Calculated properties

monoclinic Ga1 S4 Sb1 [P2/m]; r2SCAN+rVV10; formation energy from the elements -0.4 eV/atom
Cd3Zn2TeSe4 [Imm2]; r2SCAN+rVV10; formation energy from the elements -0.7 eV/atom
orthorhombic Ba4 Cd3 Na1 [Pmmm]; r²SCAN; formation energy from the elements -0.3 eV/atom
LiTmSiO4 [Pnma]; r2SCAN+rVV10; formation energy from the elements -3.3 eV/atom
tetragonal Ge1 In2 Te4 [I-4]; r2SCAN+rVV10; formation energy from the elements -0.2 eV/atom
orthorhombic S2 Sc3 Se1 [Immm]; r²SCAN; formation energy from the elements -2.0 eV/atom
monoclinic N5 Th1 Y4 [C2/m]; r²SCAN; formation energy from the elements -1.9 eV/atom
orthorhombic Er2 Ir3 Sn5 [Cmc21]; r²SCAN; formation energy from the elements -0.7 eV/atom